DFT results

formula	space group	system	method	remark	result
FeB-type titanium monosilicide(100)	Pnma, orthorhombic	9.8 Å thick layer	DFT (PBE)	-	density of states within about 0.2 eV of the Fermi energy 0.584 states/eV per atom
LiNbF6	R-3	Mo substituting for Nb, 1 in 4	DFT (PBE)	-	net magnetic moment of the simulation cell (spin only) 1 Bohr magnetons; max. atomic spin moment m_s 0.812 Bohr magnetons
Cd3S2Se	Imm2	(010) surface, 18.8 Å film	DFT (r2SCAN)	-	surface formation energy 0.46 J m-2
beta-Si3N4	P63/m	neutral Si vacancy, 28-atom cell	DFT (LDA)	doubtful: the moment doesn't fit the electron count, so bands are partly filled on this k-mesh	net magnetic moment of the simulation cell (spin only) 1.778 Bohr magnetons; max. atomic spin moment m_s 0.604 Bohr magnetons